Computed values

monoclinic TeAsI (C2/m, no. 12) by PET-OMat-S+D3(BJ) (machine-learned potential) -> heat of formation -0.26 eV atom⁻¹